Computed values

Au(111) (clean surface), ordered monolayer of the sulfonic acid C12H26O3S (R-SO3H → RSO3* + ½ H2, R = dodecyl), 4.58 molecules/nm², 1 per cell by r²SCAN+rVV10 on rev-vdW-DF2 geometries (remark: this kind of calculation missed its lab check; such changes were mostly too negative; without the herringbone reconstruction) => overlayer-induced change in work function ΔW -1.31 eV